Calculated properties

compound & case & theory & remark & Hirshfeld moment on Ca [Bohr magnetons] & spin moment of the whole cell (N↑ − N↓) [Bohr magnetons] \\
\hline
Ca single atom + V_Se(top) in free-standing 1H-WSe$_{2}$ monolayer & transition state for permeation through the layer & r²SCAN+rVV10 & the spin state depends on the k-mesh & 0.24 & 2 \\